DFT results

Y₂CuInSe₄ in Cmcm / r²SCAN+rVV10 / enthalpy of formation: -1.48 eV atom⁻¹
C₂H₆NO₄RbS₂ in P2₁/c / r²SCAN+rVV10 / enthalpy of formation: -0.73 eV atom⁻¹